First-principles data

- thortveitite-type scandium digermanate: optB86b-vdW (remark: doubtful: it includes the strain energy of another functional's geometry) heat of formation -2.73 eV atom⁻¹
- LiO₂Sc (R3̄m): DFT (PBEsol) (remark: without LO-TO splitting) maximum zone-center phonon frequency (no LO-TO splitting) 811 1/cm
- AgPY (P6̄m2): DFT (PBEsol) ρ_calc 6.508 g/cc, mean nearest-neighbour (NN) spacing 2.634 Å, lattice constant a 4.170 Å, c 3.858 Å, mean Ag-site bond distance (CN = 3) 2.408 Å
- Cu₃Ni₂Zr (P6/mmm): PET-OMat-S (machine-learned potential) lowest ω_opt(Γ) (< 0 if imaginary) 14.57 1/cm